Calculated properties

barium antimonide (BaSb2) in Pa-3, No. 205 by LDA (remark: doubtful: it includes the strain energy of another functional's geometry) → energy relative to the P21/m structure 573.6 meV/atom